DFT results

crystal  case  theory  remark  result
TiN(111), with a full layer of NH in the places of the next N  surface Ti atom (bonded to 3 N, and to 2 Cl of the adsorbate; 1.0 Å above the adsorbate-free surface's top heavy atom) beside reacted Cl2 (split into 2 × Cl (on Ti)), coverage 1.08 per nm²  PBEsol ΔSCF on r2SCAN+rVV10 geometries  its lab check passed, but had no case like this; an idealized termination; other products may be lower  titanium 2p3/2 core-electron binding energy shift (ΔCEBE) from the same level in the substrate 0.91 eV
pristine anatase TiO2(101)  surface Ti atom (bonded to 5 O, and to F of the adsorbate; 0.4 Å below the adsorbate-free surface's top heavy atom; one of 2 alike) beside reacted XeF2 (split into Xe (with no bond to the surface) and 2 × F (on Ti)), θ = 0.86 nm⁻²  r2SCAN ΔSCF on r2SCAN+rVV10 geometries  its lab check passed, but had no case like this; other products may be lower; less sure, as electrons probably drifted into a level that the hole pulls down; less sure for a transition metal in a compound  titanium 2p3/2 core-electron binding energy shift (ΔCEBE) from the same level in the substrate 0.11 eV; final-state (screening) contribution to the Ti 2p3/2 binding energy shift from the substrate line 0.41 eV